Computed values

HISS run on Hf1 O4 Zr1 (Pc), hydrogen interstitial complexed with tungsten on the hafnium site, net spin 1 μB at charge +2 and 2 μB at charge +1, in a metastable form at charge +1 (remark: the pair isn't bound at some charges; the host also self-traps holes; such values missed their lab check) finished: vertical emission energy for radiative capture of a hole by the defect in charge state +1 = 2.71 eV, vertical photoionisation energy for hole release from charge state +2 = 4.76 eV
r2SCAN run on Si-I, boron on a lattice site complexed with gold on a lattice site, net spin 1 μB at charge +1 and 2 μB at charge 0 (remark: the spin is unsure; such energies were too low in their lab check) finished: Eem for electron capture at q = +1 (vertical, if radiative) = 0.61 eV, vertical photoionization energy for electron emission from charge state 0 = 0.67 eV, vertical emission energy for radiative capture of a hole by the defect in charge state 0 = 0.10 eV, vertical photoionisation energy for hole release from charge state +1 = 0.17 eV
DD-r²SCAN run on β-Si3N4 (P63/m), titanium on the silicon site complexed with carbon on the silicon site, net spin 1 μB at charge +1 and 0 μB at charge 0, in a metastable form at charge +1 (remark: such values missed their lab check) finished: Eem for electron capture at q = +1 (vertical, if radiative) = 5.38 eV, vertical photoionisation energy for hole release from charge state +1 = 1.57 eV
HSE06 run on monoclinic HfO2 (P21/c), In on Hf's site next to Lu on Hf's site, net spin 1 μB at charge -1 and 0 μB at charge -2, in a metastable form at charge -1 (remark: one charge is never the lowest (negative U); the pair isn't bound at some charges; such energies were too low in their lab check) finished: Eem for electron capture at q = -1 (vertical, if radiative) = 3.78 eV
DD-r²SCAN run on 4H-SiC, carbon vacancy defect complexed with scandium on the silicon site, on the hexagonal site of C and the quasi-cubic site of Si, net spin 1 μB at charge 0 and 0 μB at charge -1 (remark: the spin is unsure; a lower electronic state was found; such values missed their lab check) finished: Eem for electron capture at q = 0 (vertical, if radiative) = 0.85 eV, vertical photoionization energy for electron emission from charge state -1 = 1.71 eV, vertical emission energy for radiative capture of a hole by the defect in charge state -1 = 1.79 eV, vertical photoionisation energy for hole release from charge state 0 = 2.66 eV
HSE06 run on wurtzite ZnO (P63mc), P on O's site, net spin 1 μB at charge +2 and 0 μB at charge +1 (remark: one charge is never the lowest (negative U); such energies were too low in their lab check) finished: Eem for electron capture at q = +2 (vertical, if radiative) = 0.53 eV, vertical photoionization energy for electron emission from charge state +1 = 2.27 eV, vertical emission energy for radiative capture of a hole by the defect in charge state +1 = 0.27 eV, vertical photoionisation energy for hole release from charge state +2 = 2.02 eV
DD-r²SCAN run on rutile TiO2, magnesium on the titanium site, net spin 1 μB at charge -1 and 0 μB at charge -2 (remark: one charge is never the lowest (negative U); depends on the cell's size; such values missed their lab check) finished: Eem for electron capture at q = -1 (vertical, if radiative) = 1.60 eV